First-principles data

Crystal & Space group & Case & Method & Remark & Electron affinity (EA) [eV] & observed \\
\hline
PtO2 & P63mc & sheet, 2 layers & LDA & - & 5.9 & - \\
Pb$_{5}$S$_{4}$Se & C2/m & (100) surface, 18.5 Å thick film & PW91 & - & 3.9 & - \\
Bi$_{2}$Sb$_{2}$TeSe$_{5}$ & - & sheet & revPBE+D3(BJ) & - & 4.9 & - \\
wurtzite AlN & - & (10$\bar{1}$0) surface, 10.8 Å thick film & PBEsol & - & 3.0 & AlN (wurtzite, P63mc): electron affinity = 1.9 eV (298 K) \\
Cs$_{2}$GeCl$_{6}$ & - & (111) film, ~11 Å thick, outermost Cs replaced by Li & PBE & - & 5.8 & - \\
NaHS & P21/m & (001) surface, 11.6 Å film & r2SCAN+D4 & - & 1.5 & - \\
zinc-blende CuCl & F$\bar{4}$3m & (110) surface, 11.5 Å thick film & HSE06 & doubtful: the cells may differ in a second way, such as a distortion that only some of them made, so their differences needn't come from the stated change & 3.5 & - \\
wolframite-type TaScO$_{4}$ & - & (001) surface, 7.7 Å thick film & PBEsol & - & 3.5 & - \\
Al3PAs2 & P3m1 & (11-20) surface, 9.9 Å film & PBE & - & 4.7 & - \\
TiZrSeS$_{5}$ & - & sheet & HSEsol & doubtful & 4.9 & - \\
HgCdS$_{2}$ & P3m1 & (11$\bar{2}$0) surface, 8.4 Å thick film & r2SCAN & - & 4.6 & - \\
galena (PbS) & - & (001) surface, 18.0 Å thick film & PBEsol & - & 3.5 & PbS (Fm-3m): electron affinity = 4.6 eV (300 K) \\